Calculations on the gas-phase abstraction SiH(CH3)3 + Cl → SiH(CH2)(CH3)2 + HCl with ωB97X-D3(BJ) yield a Cl–H internuclear separation for the new bond in the second-listed product of 1.28 Å, a Mayer bond order between the newly bonded Cl and H atoms in the second product of 0.99 and a Hirshfeld atomic charge of Cl in the second reaction product of -0.13 e. With ωB97X-D3(BJ), we obtain for the gas-phase abstraction SiH(N(CH3)2)3 + Cl → Si(N(CH3)2)3 + HCl a Cl–H internuclear separation for the new bond in the second-listed product of 1.28 Å, a Mayer bond order between the newly bonded Cl and H atoms in the second product of 0.99 and a Hirshfeld atomic charge of Cl in the second reaction product of -0.13 e. With ωB97X-D3(BJ), we obtain for the gas-phase oxidative addition Ir(hfac)(CO) + HCl -> IrH(hfac)Cl(CO) (hfac = hexafluoroacetylacetonate) (hfac: hexafluoroacetylacetonate) a Cl–H distance in the product (broken bond) of 2.86 Å, a Mayer bond order (MBO) of the cleaved Cl–H bond in the product of 0.03, a r(Ir–Cl) for the bond formed in the product of 2.28 Å, a Mayer bond order between the newly bonded Ir and Cl atoms in the product of 0.92, a r(Ir–H) for the bond formed in the product of 1.53 Å and a Mayer bond order between the newly bonded Ir and H atoms in the product of 0.97.